Computed values

Crystal & System & Functional & Remark & Result \\
\hline
OH⁻-induced splitting of Ge(SiH$_3$)(OH)$_2$-SiH$_3$ (SiGe model cluster) at its Ge–Si bond under aqueous conditions & associative attack at 1 molar etchant, with 2 more water molecules included explicitly & LC-ωPBE-D3(BJ)/SMD//B3LYP-D4 & this method missed its lab check & ΔG(separated reactants → reactant complex) at 25 °C 8.6 kJ/mol; activation free energy ΔG‡ from the isolated reactants to TS1 at 25 °C (H transfer with formation of the Ge-O bond) 19.8 kJ/mol; G(first intermediate, adduct) − G(separated reactants) at 25 °C 23.3 kJ/mol; ΔG$_{TS2}$ relative to the free reactants (Ge-Si breaking, T = 25 °C) 72.8 kJ/mol; Gibbs free energy of the second intermediate (bond cleaved, new group on the central atom) relative to the separated reactants at 25 °C 68.2 kJ/mol; Gibbs free energy change at 25 °C from the isolated reactants to the third transition state (transfer of hydrogen) 74.8 kJ/mol \\
oxidation by aqueous H$_2$SO$_5$ of the Si–Si bond in silicon modeled as a SiF$_3$–SiH$_3$ cluster & +3 explicit H2O, [preassociated etchant] = 1 M, stepwise oxidation & LC-ωPBE-D3(BJ)/SMD//B3LYP-D4 & this method missed its lab check & ΔG(separated reactants → reactant complex) at 25 °C 25.7 kJ/mol; Gibbs free energy change for forming the intermediate adduct from the separated reactants at 25 °C 61.0 kJ/mol; G$_{rel}$ of TS2 (Si–O formation + Si–Si scission + O–O scission + H transfer, 25 °C, zero at isolated reactants) 87.4 kJ/mol; product-complex free energy at 25 °C, referenced to the free reactants -508.4 kJ/mol \\
the aqueous cleavage of the Si-Si bond of Si(OH)2-Si on an edge of a ten-atom cage cut from silicon and capped with H, as on a (100) face (a cluster model of silicon) by water (helped by NH3) & 3 further explicit waters, etchant at 1 mol/L, associative path & ωB97M-V/C-PCM//B3LYP-D4 & this method missed its lab check & ΔG(separated reactants → reactant complex) at 25 °C 15.8 kJ/mol; activation free energy ΔG‡ from the isolated reactants to TS1 at 25 °C (H transfer with formation of the Si-O bond) 53.6 kJ/mol; G(first intermediate, adduct) − G(separated reactants) at 25 °C 33.6 kJ/mol; Gibbs free energy of TS2 (Si–Si bond cleavage) relative to the separated reactants at 25 °C 42.1 kJ/mol; Gibbs free energy of the second intermediate (bond cleaved, new group on the central atom) relative to the separated reactants at 25 °C 7.9 kJ/mol; Gibbs free energy change at 25 °C from the isolated reactants to the third transition state (transfer of hydrogen) 24.5 kJ/mol \\
acidic Ga–N hydrolysis (cluster: GaCl$_2$(H$_2$O)-NHGa(OH)$_2$(H$_2$O), model for: GaN, etchant: aq. H$_3$O⁺) & reactants plus 3 explicit H2O, etchant conc. 1 M, hydrolysis route & r2SCAN-D4/SMD//B3LYP-D4 & this method missed its lab check; includes the metal's uptake of water; the metal may hold too few waters; forms with a further bridge, which can be much lower, were left out & ΔG(separated reactants → reactant complex) at 25 °C -15.8 kJ/mol; ΔG‡ (Ga–N cleavage, 25 °C, vs. separated reactants) 54.5 kJ/mol; product-complex free energy at 25 °C, referenced to the free reactants -47.2 kJ/mol \\
HF$_2$⁻-induced splitting of TiF$_3$-OTi(OH)$_3$ (TiO$_2$ model cluster) at its Ti–O bond under aqueous conditions & 1 M etchant, 3 more waters treated explicitly, bond from the metal to the incoming group forms first & ωB97M-V/SMD//B3LYP-D4 & this method missed its lab check; includes the metal's uptake of water; the metal may hold too few waters; forms with a further bridge, which can be much lower, were left out & ΔG(separated reactants → reactant complex) at 25 °C -46.4 kJ/mol; activation free energy ΔG‡ from the isolated reactants to TS1 at 25 °C (H transfer with formation of the Ti-F bond) -24.1 kJ/mol; G(first intermediate) − G(separated reactants) at 25 °C (intermediate with the bond intact and a new non-water group on the metal) -77.9 kJ/mol; ΔG$_{TS2}$ (Ti-F bond forming + H transfer, T = 25 °C, relative to the free reactants) -39.6 kJ/mol; free energy of intermediate 2, with the bond unbroken and a new non-aqua ligand on the metal centre, relative to the isolated reactants at 25 °C -104.2 kJ/mol \\
oxidation by aqueous H$_2$O$_2$ of the Si–Si bond in silicon modeled as a Si(OH)$_3$–SiH$_2$OH cluster & stepwise oxidation mechanism, 3 additional explicit waters, etchant concentration 1 mol/L & ωB97M-V/SMD//B3LYP-D4 & this method missed its lab check & ΔG(separated reactants → reactant complex) at 25 °C 14.6 kJ/mol; G$_{rel}$ of the 1st TS (Si–O formation with 2-fold H transfer, 25 °C, separated reactants as reference) 76.1 kJ/mol; G(first intermediate, adduct) − G(separated reactants) at 25 °C 68.1 kJ/mol; free energy of intermediate 2 (an adduct) with respect to the isolated reactants at 25 °C 50.7 kJ/mol; Gibbs energy of the third transition state relative to the separated reactants (Si-O forms, Si-Si breaks, O-O breaks and 2 H transfers, 25 °C) 96.5 kJ/mol; product-complex free energy at 25 °C, referenced to the free reactants -574.1 kJ/mol \\
aqueous cleavage of the Si-O bond of Si(OSi(OH)3)F2-OSi(OH)3 (a cluster model of SiO2) by H3PO4 & associative attack at 1 molar etchant, with 3 more water molecules included explicitly & LC-ωPBE-D3(BJ)/SMD//B3LYP-D4 & this method missed its lab check & ΔG(separated reactants → reactant complex) at 25 °C 13.0 kJ/mol; Gibbs free energy change for forming the intermediate adduct from the separated reactants at 25 °C 6.4 kJ/mol \\
aqueous cleavage of the Si-N bond of Si(NH$_2$)$_2$(OH)-NH$_2$ (a cluster model of silicon nitride) by the HO$_2$⁻ anion with its O-O bond intact & associative attack at 1 molar etchant, with 3 more water molecules included explicitly & r2SCAN-D4/SMD//B3LYP-D4 & this method missed its lab check & ΔG(separated reactants → reactant complex) at 25 °C -5.6 kJ/mol; relative Gibbs energy of TS1 (Si-O formation, 25 °C, separated reactants taken as zero) 33.6 kJ/mol; G(first intermediate, adduct) − G(separated reactants) at 25 °C 14.9 kJ/mol; free energy of the hydrogen-transfer transition state TS2 with respect to the isolated reactants at 25 °C 19.7 kJ/mol; free energy of intermediate 2 (an adduct) with respect to the isolated reactants at 25 °C -3.0 kJ/mol; Gibbs free energy change at 25 °C from the isolated reactants to the third transition state (transfer of hydrogen) -2.8 kJ/mol \\
aqueous-phase Si–O bond-breaking reaction between H$_3$PO$_4$ and Si(OH)$_3$-OH & associative attack at 1 molar etchant, with 2 more water molecules included explicitly & ωB97M-V/C-PCM//B3LYP-D4 & this method missed its lab check & ΔG(separated reactants → reactant complex) at 25 °C 7.4 kJ/mol; relative Gibbs energy of TS1 (Si-O formation, 25 °C, separated reactants taken as zero) 35.0 kJ/mol; G(first intermediate, adduct) − G(separated reactants) at 25 °C 33.1 kJ/mol; free energy of the hydrogen-transfer transition state TS2 with respect to the isolated reactants at 25 °C 50.4 kJ/mol; free energy of intermediate 2 (an adduct) with respect to the isolated reactants at 25 °C 36.4 kJ/mol; relative Gibbs energy of TS3 (Si-O scission, 25 °C, separated reactants = 0) 36.0 kJ/mol \\
reaction of neutral HF with Si(OH)$_3$-C$_6$H$_5$ in water that breaks the Si-C bond (cluster model of an as-made or post-plasma low-k film) & direct reaction in 1 M etchant without forming an adduct, 3 extra explicit solvent waters & ωB97M-V/C-PCM//B3LYP-D4 & this method missed its lab check & ΔG(separated reactants → reactant complex) at 25 °C 16.5 kJ/mol; Gibbs free energy change from the isolated reactants to the first transition state, which involves hydrogen transfer, at 25 °C 133.7 kJ/mol; ΔG (separated reactants → intermediate, bond uncleaved, T = 25 °C) 106.9 kJ/mol; Gibbs energy of the second transition state relative to the separated reactants (Si-F forms and Si-C breaks, 25 °C) 124.8 kJ/mol; product-complex free energy at 25 °C, referenced to the free reactants -94.1 kJ/mol \\
aqueous reaction Si(NH$_2$)$_2$(OH)-NH$_2$ + HF + HCl (Si–N cleavage, silicon nitride cluster model) & 3 additional explicit water molecules, 1 M preassociated etchant, associative pathway & ωB97M-V/C-PCM//B3LYP-D4 & this method missed its lab check & ΔG(separated reactants → reactant complex) at 25 °C -39.8 kJ/mol; relative Gibbs energy of TS1 (Si-O formation, 25 °C, separated reactants taken as zero) -34.5 kJ/mol; G(first intermediate, adduct) − G(separated reactants) at 25 °C -67.6 kJ/mol; relative Gibbs energy of TS2 (2 H transfers, 25 °C, separated reactants = 0) -47.2 kJ/mol; free energy of intermediate 2 (an adduct) with respect to the isolated reactants at 25 °C -103.4 kJ/mol; free energy of the third transition state (2 hydrogen transfers) relative to the isolated reactants at 25 °C -81.9 kJ/mol \\
rupture of the Si–N linkage upon HF$_2$⁻ attack on Si(NH$_2$)$_3$–NH$_2$ (a molecular model of silicon nitride) in aqueous media & 1 extra explicit H2O, etchant concentration 1 mol/L, stepwise via adduct & PBE0-D3(BJ)/SMD//B3LYP-D4 & this method missed its lab check; with so few waters the separated reactants lie too high, so the etchant seems too reactive & ΔG(separated reactants → reactant complex) at 25 °C 21.5 kJ/mol; relative Gibbs energy of TS1 (Si-F formation, 25 °C, separated reactants taken as zero) 61.2 kJ/mol; Gibbs free energy change for forming the intermediate adduct from the separated reactants at 25 °C -2.7 kJ/mol; ΔG$_{TS2}$ relative to the free reactants (Si-N breaking, T = 25 °C) 23.8 kJ/mol; product-complex free energy at 25 °C, referenced to the free reactants -29.7 kJ/mol \\
Si-C bond breaking by OH⁻ in the water-solvated Si(OH)$_3$-CH$_3$ cluster model of a low-permittivity organosilicate & 1 extra explicit H2O, etchant concentration 1 mol/L, stepwise via adduct & PBE0-D3(BJ)/SMD//B3LYP-D4 & this method missed its lab check; with so few waters the separated reactants lie too high, so the etchant seems too reactive & ΔG(separated reactants → reactant complex) at 25 °C -17.2 kJ/mol; activation free energy ΔG‡ from the isolated reactants to TS1 at 25 °C (H transfer with formation of the Si-O bond) 35.5 kJ/mol; Gibbs free energy change for forming the intermediate adduct from the separated reactants at 25 °C 16.3 kJ/mol; TS2 free energy relative to the reactants at infinite separation (Si-C breaking, transfer of 2 H, T = 25 °C) 100.3 kJ/mol; product-complex free energy at 25 °C, referenced to the free reactants -107.3 kJ/mol \\
aqueous Ga-O scission with H$_3$PO$_4$ as the etching species (Ga(OH)F(H$_2$O)-OGa(OH)$_2$(H$_2$O) cluster for Ga$_2$O$_3$) & 1 M etchant, 3 more waters treated explicitly, bond from the metal to the incoming group forms first & ωB97M-V/C-PCM//B3LYP-D4 & this method missed its lab check; includes the metal's uptake of water; the metal may hold too few waters; forms with a further bridge, which can be much lower, were left out & ΔG(separated reactants → reactant complex) at 25 °C -66.3 kJ/mol; relative Gibbs energy of TS1 (Ga-O formation, 25 °C, separated reactants taken as zero) -32.7 kJ/mol; Gibbs free energy change from the separated reactants to the bond-intact intermediate bearing a new non-water ligand on the metal center at 25 °C -87.6 kJ/mol; ΔG$_{TS2}$ relative to the free reactants (Ga-O breaking, T = 25 °C) -22.2 kJ/mol; product-complex free energy at 25 °C, referenced to the free reactants -73.8 kJ/mol \\
HF together with H$_3$O⁺ cleaving the Si–H bond of Si(SiH$_3$)F$_2$–H in water, a silicon cluster model & 3 additional explicit water molecules, 1 M preassociated etchant, associative pathway & ωB97M-V/C-PCM//B3LYP-D4 & this method missed its lab check & ΔG(separated reactants → reactant complex) at 25 °C 39.7 kJ/mol; Gibbs free energy change for forming the intermediate adduct from the separated reactants at 25 °C 64.3 kJ/mol; ΔG$_{TS2}$ (Si-H breaking + H transfer, T = 25 °C, relative to the free reactants) 80.1 kJ/mol; product-complex free energy at 25 °C, referenced to the free reactants -82.6 kJ/mol \\
the aqueous oxidation of the Si-H bond of SiH(SiH3)2-H (a cluster model of silicon) by H2O2 & 2 further explicit waters, etchant at 1 mol/L, multistep oxidation & DLPNO-CCSD(T)/CBS//B3LYP-D4 plus ωB97M-V/SMD solvation & this method missed its lab check & ΔG(separated reactants → reactant complex) at 25 °C 31.1 kJ/mol; relative Gibbs energy of TS1 (Si-O formation, 25 °C, separated reactants taken as zero) 128.5 kJ/mol; Gibbs free energy change for forming the intermediate adduct from the separated reactants at 25 °C 123.7 kJ/mol; ΔG‡ of TS2 measured from the separated reactants at 25 °C (H–O formation with Si–H and O–O scission) 144.2 kJ/mol; product-complex free energy at 25 °C, referenced to the free reactants -398.1 kJ/mol \\
GeH(GeH$_3$)$_2$-GeH$_3$/H2O etch reaction (germanium cluster model, Ge-Ge bond breaking, H$_3$PO$_4$-assisted, aqueous) & direct reaction in 1 M etchant without forming an adduct, 3 extra explicit solvent waters & ωB97M-V/C-PCM//B3LYP-D4 & this method missed its lab check & ΔG(separated reactants → reactant complex) at 25 °C 44.7 kJ/mol; relative free energy of the post-cleavage intermediate carrying a new group on its center (25 °C, sum of isolated reactants set to zero) 191.1 kJ/mol; product-complex free energy at 25 °C, referenced to the free reactants 59.5 kJ/mol \\
aqueous oxidation of the Si-H bond of SiH3-H by peracetic acid with HF & 3 additional explicit water molecules, 1 M preassociated etchant, single-step oxidation & DLPNO-CCSD(T)/CBS//B3LYP-D4 plus ωB97M-V/SMD solvation & this method missed its lab check & ΔG(separated reactants → reactant complex) at 25 °C 24.9 kJ/mol; transition-state free energy at 25 °C referenced to infinitely separated reactants (Si–O and H–O bonds formed, Si–H and O–O bonds broken, 4 H transferred) 136.4 kJ/mol; product-complex free energy at 25 °C, referenced to the free reactants -409.8 kJ/mol \\
aqueous HO$_2$⁻ oxidizing the Si-Si bond of the SiGe model cluster Si(OH)$_3$-Si(GeH$_3$)$_3$ & stepwise oxidation mechanism, 3 additional explicit waters, etchant concentration 1 mol/L & PBE0-D3(BJ)/SMD//B3LYP-D4 & this method missed its lab check & ΔG(separated reactants → reactant complex) at 25 °C -22.6 kJ/mol; relative Gibbs energy of TS1 (Si-O formation, 25 °C, separated reactants taken as zero) 25.2 kJ/mol; Gibbs free energy change for forming the intermediate adduct from the separated reactants at 25 °C 4.7 kJ/mol; G$_{rel}$ of TS2 (Si–O formation, Si–Si and O–O scission, 2 × H transfer, 25 °C, zero at isolated reactants) 19.3 kJ/mol; product-complex free energy at 25 °C, referenced to the free reactants -506.7 kJ/mol \\
hydrolytic Si–Si scission of SiF$_3$-Si(SiH$_3$)$_2$GeH$_3$, a cluster model for SiGe, in water & pure water, 3 explicit water molecules added, via the associative pathway & ωB97M-V/C-PCM//B3LYP-D4 & this method missed its lab check & ΔG(separated reactants → reactant complex) at 25 °C 27.6 kJ/mol; activation free energy ΔG‡ from the isolated reactants to TS1 at 25 °C (H transfer with formation of the Si-O bond) 57.4 kJ/mol; Gibbs free energy change for forming the intermediate adduct from the separated reactants at 25 °C 24.9 kJ/mol; Gibbs free energy change from the separate reactants to transition state 2 (Si–Si bond rupture with 2 H transfers) at 25 °C 86.0 kJ/mol; product-complex free energy at 25 °C, referenced to the free reactants -67.9 kJ/mol \\
silicon nitride wet-etch step in which two HF molecules cleave the Si-N bond of the model cluster Si(NH$_2$)(OH)$_2$-NH$_2$ in water & 3 additional explicit water molecules, 1 M preassociated etchant, associative pathway & DLPNO-CCSD(T)/CBS//B3LYP-D4 plus ωB97M-V/SMD solvation & this method missed its lab check & ΔG(separated reactants → reactant complex) at 25 °C -8.9 kJ/mol; relative Gibbs energy of TS1 (Si-F formation, 25 °C, separated reactants taken as zero) 7.6 kJ/mol; G(first intermediate, adduct) − G(separated reactants) at 25 °C -47.8 kJ/mol; relative Gibbs energy of TS2 (2 H transfers, 25 °C, separated reactants = 0) -33.9 kJ/mol; free energy of intermediate 2 (an adduct) with respect to the isolated reactants at 25 °C -85.1 kJ/mol; G$_{rel}$ of the 3rd TS (Si-F bond-forming step, T = 25 °C, zero at separated reactants) -46.2 kJ/mol \\
the aqueous cleavage of the Si-Si bond of Si(SiH3)(OH)2-SiH3 (a cluster model of silicon) by HF & 1 further explicit water, etchant at 1 mol/L, associative path & LC-ωPBE-D3(BJ)/SMD//B3LYP-D4 & this method missed its lab check & ΔG(separated reactants → reactant complex) at 25 °C 22.8 kJ/mol; G$_{rel}$ of the 1st TS (Si–F formation with 2-fold H transfer, 25 °C, separated reactants as reference) 77.1 kJ/mol; Gibbs free energy change for forming the intermediate adduct from the separated reactants at 25 °C 55.9 kJ/mol; G$_{rel}$(TS2) for Si-Si scission and H transfer (T = 25 °C, isolated reactants = 0) 108.0 kJ/mol; product-complex free energy at 25 °C, referenced to the free reactants -102.9 kJ/mol \\
HF$_2$⁻-induced splitting of Ge(SiH$_3$)(OH)$_2$-SiH$_3$ (SiGe model cluster) at its Ge–Si bond under aqueous conditions & associative attack at 1 molar etchant, with 6 more water molecules included explicitly & ωB97M-V/C-PCM//B3LYP-D4 & this method missed its lab check & ΔG(separated reactants → reactant complex) at 25 °C 9.8 kJ/mol; G(first intermediate, adduct) − G(separated reactants) at 25 °C 38.8 kJ/mol; ΔG$_{TS2}$ relative to the free reactants (Ge-Si breaking, T = 25 °C) 135.8 kJ/mol; Gibbs free energy of the second intermediate (bond cleaved, new group on the central atom) relative to the separated reactants at 25 °C 135.4 kJ/mol; free energy of the third transition state (2 hydrogen transfers) relative to the isolated reactants at 25 °C 134.7 kJ/mol; product-complex free energy at 25 °C, referenced to the free reactants -6.7 kJ/mol \\
the aqueous cleavage of the Ti-N bond of TiF3-NH2 (a cluster model of the oxidised surface of a nitride of Ti) by HCl & 3 further explicit waters, etchant at 1 mol/L, its parts already together, a path on which the metal first binds the new group & LC-ωPBE-D3(BJ)/SMD//B3LYP-D4 & this method missed its lab check; includes the metal's uptake of water; the metal may hold too few waters & ΔG(separated reactants → reactant complex) at 25 °C -107.5 kJ/mol; activation free energy ΔG‡ from the isolated reactants to TS1 at 25 °C (H transfer with formation of the Ti-Cl bond) -56.0 kJ/mol; Gibbs free energy change from the separated reactants to the bond-intact intermediate bearing a new non-water ligand on the metal center at 25 °C -107.2 kJ/mol; ΔG$_{TS2}$ relative to the free reactants (Ti-N breaking, T = 25 °C) -42.1 kJ/mol; product-complex free energy at 25 °C, referenced to the free reactants -127.1 kJ/mol \\